DFT results

The (11-20) surface of MgHgS2 (R-3m) (3.9 Å film) was studied in WC, where its electron affinity (EA) equals 3.39 eV.
A (010) slab of sodium oxide (NaO) (Immm) (t$_{film}$ = 14.5 Å) was studied in PBEsol, where its electron affinity (EA) equals 2.21 eV.
A 2D slab of InGeTe$_3$ (R-3) (1 monolayer) was studied in LDA, where its electron affinity (EA) equals 4.59 eV.
A sheet of Pt2SSe3 was studied in PBEsol (remark: doubtful), where its electron affinity (EA) equals 4.56 eV.
Within HSE06, a (11-20) slab of TlGeSbBr$_6$ (P312) (t$_{film}$ = 3.6 Å) is found to have an electron affinity (EA) of 3.91 eV.
Within SCAN+rVV10, the (100) surface of SrAu2SiSe4 (I222) (16.4 Å film) is found to have an electron affinity (EA) of 3.88 eV.
The (001) surface of perovskite LuGaO3 (Pnma) (10.3 Å film) was studied in HSE06, where its electron affinity (EA) equals 2.95 eV.
A 2D slab of ordered Hf$_{0.5}$Zr$_{0.5}$S$_{1.25}$Te$_{0.75}$ (Pm) (1 monolayer) was studied in r²SCAN+D3(BJ), where its electron affinity (EA) equals 5.12 eV.
Within PBEsol, a (11-20) thin film of Ho$_2$CF$_2$ (around 7 angstroms thick, outermost holmium swapped out for erbium) is found to have an electron affinity (EA) of 2.83 eV.
A (010) slab of ordered Ge$_{0.75}$Si$_{0.25}$C (Cm) (t$_{film}$ = 13.0 Å) was studied in mBEEF, where its electron affinity (EA) equals 5.09 eV.
A (100) slab of CdBaAsF (P4/nmm) (t$_{film}$ = 8.8 Å) was studied in PBEsol, where its electron affinity (EA) equals 2.60 eV.
A (11-20) slab of yttrium scandium aluminum oxide (Y$_2$ScAlO$_6$) (R-3) (t$_{film}$ = 5.5 Å) was studied in HSE03, where its electron affinity (EA) equals 2.08 eV.
A (110) slab of Si$_4$C$_3$Ge (Pmc2$_1$) (t$_{film}$ = 8.6 Å) was studied in EV93, where its electron affinity (EA) equals 3.74 eV.
Within optB88-vdW, a (100) slab of barium iodide (BaI$_4$) (P-1) (t$_{film}$ = 5.7 Å) is found to have an electron affinity (EA) of 4.53 eV.
Within PBEsol, a (100) slab of HfGeO$_4$ (P4/nbm) (t$_{film}$ = 7.6 Å) is found to have an electron affinity (EA) of 4.08 eV.
Within r²SCAN, a (100) slab of Cs$_2$N$_3$Br (P4/mbm) (t$_{film}$ = 9.4 Å) is found to have an electron affinity (EA) of 0.67 eV.